DFT results

Q: What does PBE give for Ni3Pt5 (Cmm2) (-1% (100) biaxial strain)?
A: The lattice constant a is 5.504 Å, the lattice constant b is 7.544 Å, the lattice constant c is 5.372 Å, the density is 17.15 g/cm³, the mean distance to the nearest neighbour is 2.605 Å and the shortest distance from Ni to its first shell of neighbours is 2.560 Å.

Q: What does PBE give for Ag3Pd3Mn2 (I4mm) ([001] axis strained uniaxially by -0.75%)?
A: The lattice constant a is 4.009 Å, the lattice constant c is 15.98 Å, the density is 9.733 g/cm³, the mean distance to the nearest neighbour is 2.768 Å, the shortest distance from Mn to its first shell of neighbours is 2.715 Å and the longest distance from Mn to its first shell of neighbours is 2.969 Å.

Q: What does PBEsol give for Zn3Hg3S5Se (P3m1)?
A: The lattice constant a is 3.968 Å, the lattice constant c is 19.97 Å, the density is 6.323 g/cm³, the mean distance to the nearest neighbour is 2.404 Å, the shortest distance from Se to its first shell of neighbours is 2.438 Å and the longest distance from Se to its first shell of neighbours is 2.610 Å.

Q: What does PBE give for CdHgMn2 (Fm-3m)?
A: The lattice constant a is 6.586 Å, the density is 9.830 g/cm³ and the mean distance to the nearest neighbour is 2.852 Å.

Task: estimate the PBEsol result for TiW2HfSi4 (Pm) (-0.5% (001) biaxial strain).
Answer: lattice constant a 4.845 Å, lattice constant b 3.994 Å, lattice constant c 6.116 Å, density 9.914 g/cm³, mean distance to the nearest neighbour 2.525 Å and shortest distance from Ti to its first shell of neighbours 2.585 Å

Task: estimate the r²SCAN result for Ta4ZrC5 (C2/m).
Answer: lattice constant a 10.57 Å, lattice constant b 3.184 Å, lattice constant c 7.809 Å, density 12.70 g/cm³, mean distance to the nearest neighbour 2.225 Å and β of the conventional cell 119.5 °

Task: estimate the r²SCAN result for AgMg14Sb (P-6m2) (remark: doubtful: the k-mesh, or the interpolation on it, may be too coarse).
Answer: lattice constant a 6.272 Å and lattice constant c 10.22 Å

Task: estimate the PBE result for HoNiAl4 (Cmcm).
Answer: lattice constant a 4.053 Å, lattice constant b 15.34 Å and lattice constant c 6.629 Å